Computed values

* interstitial O at the coincidence interface of C54 TiSi2(001) with N-terminated wurtzite AlN(000-1), most stable solute position, coverage one atom per 0.79 nm², 4:9 matching of surface cells, rotation 0.1°, AlN strain 2.5% and 1.9%, lattice setting a ≤ b ≤ c: r²SCAN (remark: an idealized interface, with no sites tried inside the AlN) r_min(O–Si) measured from the solute 1.69 Å, r_min(O–Ti) measured from the solute 2.00 Å, q_Bader of the O solute -1.55 e, Voronoi volume VV of solute O 10.6 Å^3